With rev-vdW-DF2, we obtain for the band of the symmetric Ge-O stretch of OH bonded to Ge (one mode per cell) at the reacting site before the step Ge-O-H* + HfCl4 → Ge-O-HfCl3* + HCl (earlier: GeCl4 binds at O-H and loses Cl as HCl, then H2O replaces the grafted group's Cl with OH, releasing HCl (three times)) on Q³ α-cristobalite SiO2(101) surface (4.9 SiOH nm⁻²) (1.6 nm² per periodic cell) (remark: not checked against measurements; less sure, as it couples to atoms that were held) an IR intensity per cell with the field normal to the surface of 1.6 km/mol.

Calculations on the band of the symmetric C-H stretch of CH3 bonded to Si (3 modes per cell) at the reacting site after the step SiMe3(NMe2) → SiMe3* + NMe2* on uncovered (111) face of aluminum (1.1 nm² per periodic cell) with PBEsol (remark: not checked against measurements; the product may have lower forms) yield an IR intensity per cell with the field normal to the surface of 7.9 km/mol.

Calculations on the band of the C-C stretch of CH3 bonded to C (2 modes per cell) at the reacting site after the step O-H* + AlEt3 → O-AlEt2* + C2H6 on hydroxylated m-HfO2(-111) with 2.3 terminal and 2.3 bridging OH groups per nm² (1.3 nm² per periodic cell) with PBEsol (remark: not checked against measurements; the product may have lower forms; rough, from few k-points) yield an IR intensity per cell summed over both in-plane directions of 40 km/mol.

With PBEsol, we obtain for the band of the skeletal bend at N bonded to two C and two Ir (mixed with the antisymmetric Ir-N stretch of N bonded to two C and two Ir; skeletal bend at Ir bonded to 9 Ir and N; the 2nd highest in wavenumber of 3 such; one mode per cell) at the reacting site before the step NMe2* + H* → HNMe2 (earlier: HNMe2 dissociates at a bond to H) on uncovered (111) face of iridium (1.0 nm² per periodic cell) (remark: not checked against measurements) an IR intensity per cell with the field normal to the surface of 0.0 km/mol.

Calculations on the band of the C-C stretch of CH3 bonded to C (mixed with the symmetric N-C stretch of CH2 bonded to C and N; the 2nd highest in wavenumber of 3 such; one mode per cell) at the reacting site after the step Si-H* + Hf(NEt2)4 → Si-Hf(NEt2)3* + HNEt2 on H/Si(100)-(2×1) at 1 ML coverage (one H on each dimerized Si) (1.2 nm² per periodic cell) with PBEsol (remark: not checked against measurements; the product may have lower forms) yield an IR intensity per cell with the field normal to the surface of 0.1 km/mol.

With rev-vdW-DF2, we obtain for the band of the antisymmetric N-H stretch of weakly hydrogen-bonded NH2 bonded to Al (2 modes per cell) at the reacting site before the step N-H* + N-Hf(NH2)3* → (N)2Hf(NH2)2* + NH3 (earlier: HfCl4 binds at N-H and loses Cl as HCl, then NH3 replaces the grafted group's Cl with NH2, releasing HCl (three times)) on AlN(10-10), with one NH2 on each top Al and one H on each top N (0.9 nm² cell) (remark: not checked against measurements) an IR intensity per cell with the field normal to the surface of 0.3 km/mol.

With r2SCAN+rVV10, we obtain for the band of the Si-H stretch of SiH bonded to two Cl and Si (one mode per cell) at the reacting site after the step SiH2Cl2(g) → SiHCl2* + H* (at the two atoms of one dimer (bare Si and bare Si)) on clean Si0.25Ge0.75(001)-(2×1) surface (2.5 nm² per periodic cell) (remark: not checked against measurements; the product may have lower forms) an IR intensity per cell with the field normal to the surface of 0.9 km/mol.

With rev-vdW-DF2, we obtain for the band of the symmetric Mo-O stretch of O bonded to Mo (one mode per cell) at the reacting site after the step O-H* + MoO2Cl2 → O-MoO2Cl* + HCl on Si0.5Ge0.5(100), with OH on each dimer's Si and H on its Ge, on alternate sides of the row (1.2 nm² cell) (remark: not checked against measurements; one random arrangement of the alloy; the product may have lower forms) an IR intensity per cell with the field normal to the surface of 8.7 km/mol.

Calculations on the band of the up-and-down vibration of H bonded to three Mo (mixed with the in-plane vibration of H bonded to three Mo; one mode per cell) at the reacting site after the step Me* → CH2* + H* (earlier: Me is adsorbed alone) on uncovered (110) face of molybdenum (1.1 nm² per periodic cell) with rev-vdW-DF2 (remark: not checked against measurements; the product may have lower forms) yield an IR intensity per cell with the field normal to the surface of 0.9 km/mol.

With rev-vdW-DF2, we obtain for the band of the Si-O stretch of OH bonded to Hf and Si (2 modes per cell) at the reacting site after the step O-H* + Hf(NMe2)4 → O-Hf(NMe2)3* + HNMe2 on 4H-SiC(0001) with 1 ML of OH atop the surface Si atoms (1.0 nm² per periodic cell) (remark: not checked against measurements; an idealized termination; the product may have lower forms) an IR intensity per cell with the field normal to the surface of 34 km/mol.

With rev-vdW-DF2, we obtain for the band of the Si-F stretch of F bonded to Si (mixed with the Si-F stretch of F bonded to Ru and Si; the lower in wavenumber of 2 such; one mode per cell) at the reacting site before the step F* + SiF3* → SiF4 (earlier: SiF4 dissociates at its bond to F) on uncovered (0001) face of ruthenium (1.0 nm² per periodic cell) (remark: not checked against measurements) an IR intensity per cell with the field normal to the surface of 11 km/mol.

With rev-vdW-DF2, we obtain for the band of the symmetric Al-O stretch of OH bonded to two Al (one mode per cell) on Al2O3 (amorphous, surface OH: 7.2 nm⁻²) (1.1 nm² per periodic cell) (remark: not checked against measurements; one small patch, and a learned potential made the glass; less sure, as it couples to atoms that were held) an IR intensity per cell with the field normal to the surface of 17 km/mol.